Computed values

Compound  Space group  Case  Theory  Result
U2N2Se(10-10) surface  P-3m1  outermost layer a half layer of UN, subsurface a half layer of UN and Se  DFT (r2SCAN)  outer atoms move out from slab middle (U) -0.18 Å; outer atoms move out from slab middle (N) -0.16 Å
Y6TeO12(0001) surface  R-3  outermost layer 3 O, subsurface 3 O and 3 Y  DFT (r2SCAN)  outer atoms move out from slab middle (O) -0.15 Å
Ba2Ca(BO3)2(20-1) surface  C2/m  outermost layer BO, subsurface Ba  DFT (r2SCAN)  outer atoms move out from slab middle (B) -0.36 Å; outer atoms move out from slab middle (O) -0.25 Å
Co5Al6(001) surface  Immm  outermost layer Co, subsurface CoAl2  DFT (r2SCAN)  outer atoms move out from slab middle (Co) -0.05 Å